First-principles data

formula, space group, system, theory, remark, result
Ta3N5, Cmcm, "Sn on Ta's site, on the 8f site with 6 N neighbours at a mean 2.09 Å, with the pure elements as reservoirs", HSE06 hybrid DFT, a hybrid suits this metal reservoir poorly; not checked against measurements, formation energy with the Fermi level at midgap 5.40 eV; defect charge state q (E_F at midgap) -1 e; defect formation energy at the valence band maximum (q = +3) 3.96 eV; defect formation energy at the valence band maximum (q = -1) 6.54 eV
Ni in hcp Ru at the symmetric tilt grain boundary with boundary plane (10-12) and rotation axis [1-210], -, "substituting on the most open Ru site, one solute atom per 0.69 nm²", r2SCAN meta-GGA, this method missed its lab check, segregation energy ΔE_seg from a bulk Ru substitutional site (negative if bound) 0.09 eV
5-layer stack of WSe2 in AbA BcB CaC AcA CbC stacking, -, "sites lettered from the bottom, anions in capitals", r2SCAN+rVV10, not checked against measurements, VBM at Γ relative to the vacuum level above -5.124 eV; VBM weight on layer 1 from the bottom 2 %; VBM weight on layer 2 from the bottom 15 %; VBM weight on layer 3 from the bottom 37 %; VBM weight on layer 4 from the bottom 36 %; VBM weight on layer 5 from the bottom 11 %
electron-impact dissociative attachment of HfF2Cl2 gas forming HfF2Cl and Cl⁻, -, -, ωB97M-V//ωB97X-D3(BJ), not checked against measurements, 0 K thermochemical threshold energy 1.71 eV
amorphous HfO2 with 6.7 OH groups/nm², -, "N atom (in C8H25N4Zr; bonded to 2 C and Zr, and to Hf of the surface) of reacted Zr(NMe2)4 (turned into C8H25N4Zr (with H from the slab, on Hf and O)), coverage 0.84 per nm²", HSE06 ΔSCF on r2SCAN+rVV10 geometries, "its lab check passed, but had no case like this; one small patch, and a learned potential made the glass; other products may be lower", N 1s XPS peak position on a binding-energy scale zeroed at the adsorbate-free surface's vacuum level and calibrated with one measured line 402.55 eV
the reaction CH3NH* → CH2NH* + H* on Al/Rh-terminated RhAl(110), -, -, r2SCAN+rVV10//rev-vdW-DF2, the same calculation in rev-vdW-DF2 missed its lab check, activation energy from the adsorbed reactant 0.75 eV
"amorphous mixed oxide of indium, gallium and zinc in the atomic proportions 5:1:6", -, "Zn atom (neighbours O at 1.97, 1.98 and 2.00 Å; H at 1.66 Å; nearest metal Zn at 2.99 Å; 1.66 Å from the defect) at interstitial H (charge -1; as H on metal; nearest metals Zn at 1.7 Å, Zn at 1.7 Å, Ga at 2.8 Å, Zn at 3.0 Å and In at 3.1 Å)", r2SCAN meta-GGA, such values missed their lab check; a learned potential made the glass; usually not the lowest form at this charge, electric quadrupole interaction constant C_Q(⁶⁷Zn) 18.5 MHz; asymmetry η_Q of the quadrupole coupling tensor 0.64
Σ61 (11 1 0)[001] symmetric tilt grain boundary in bcc W, -, -, PBEsol + Landauer transport, the same calculation in r2SCAN missed its lab check, "specific resistance 0.440 fΩ m²; ⟨R⟩, average electron reflection probability 29.7 %; Landauer conductance divided by cross-sectional area 0.6752 ×10¹⁵ S/m²"
the gas-phase dissociation TaO2H → Ta(O)H + O, -, -, PBE0-D3(BJ)//ωB97X-D3(BJ), not checked against measurements; a ground state's spin is unsure, bond dissociation energy (BDE) at 0 K 7.03 eV
isolated neutral Br–La atom pair, -, "lowest electronic state found, relative to the separate atoms", scalar-relativistic ωB97M-V, not checked against measurements, energy relative to the separated atoms at R = 2.2 Å -2.670 eV; energy relative to the separated atoms at R = 2.4 Å -4.174 eV
am-InGaZnO4, -, "O atom (bonded to 3 In and 1 Zn at 2.11 to 2.35 Å), defect-free, quenched sample 1", HSE06 on r2SCAN geometries, such values missed their lab check; a learned potential made the glass, ¹⁷O quadrupolar coupling constant C_Q -1.94 MHz
amorphous SiO2 with 4.1 OH per nm², -, "tricarbonyl(2,3-dimethylbutadiene)ruthenium adsorbed on a full inhibitor layer of trimethoxy(propyl)silane (bound by Si(nPr)(OMe)3 + H* → SiC5H13O2* + CH4O; 2.8 per nm²), less one molecule per cell,, 1.45 nm² cell", rev-vdW-DF2//r2SCAN+rVV10, not checked against measurements; one patch of a glass that a learned potential made; the slab has a lower form, energy change on adsorption of the intact molecule (negative if bound) -0.86 eV
amorphous TiO2 with 4.1 OH/nm², -, "reaction O-H* + Ru(EtCp)2 → O-Ru(EtCp)* + EtCpH (Ru(EtCp)2 = bis(ethylcyclopentadienyl)ruthenium) at a full inhibitor layer of butylphosphonic acid (bound by BuPO3H2 + OH* → PC4H10O3* + H2O; 3.4 per nm²), less one molecule per cell,, 1.46 nm² cell, gas at 10 Pa", transition-state theory on r2SCAN+rVV10, not checked against measurements; a higher saddle may lie on the way; an unconfirmed saddle; one patch of a glass that a learned potential made; the reference layer relaxed to a lower form; with estimated vibrations, "log₁₀ of the Arrhenius prefactor for the surface reaction starting from the adsorbed state, in s⁻¹, at 250 °C 12.7"
4H-SiC, P63mc, "Al on C's site, 4H polytype, hexagonal (h) C site, charge +1, 2 unpaired electrons, no free-carrier scattering, 1e20 defects/cm³, averaged over directions", r2SCAN + T-matrix and Boltzmann transport, this method missed its lab check on dopants that give free carriers; the defect's scattering is probably a little low; leaves out scattering by the defect's spin or reorientation, lattice thermal conductivity (LTC) at T = 200 K 261 W m⁻¹ K⁻¹; lattice thermal conductivity (LTC) at T = 400 K 118 W m⁻¹ K⁻¹; lattice thermal conductivity (LTC) at T = 600 K 81.6 W m⁻¹ K⁻¹
gas-phase dissociative ionization e⁻ + SiMeCl → SiMe⁺ + Cl + 2 e⁻, -, -, B2GP-PLYP-D3(BJ)//ωB97X-D3(BJ), not checked against measurements, 0 K thermochemical threshold energy 11.43 eV
hydroxylated β-Ga2O3(010) (starting terminal/bridging OH = 5.8/5.8 nm⁻²) with Br substituting for OH at a coverage of 11.6 Br nm⁻², -, 1.37 nm² cell, RPBE//r2SCAN+rVV10, "a rebuilt layer, which a real surface needn't reach", "modification-induced vacuum level shift, measured against the potential deep inside the slab 1.47 eV"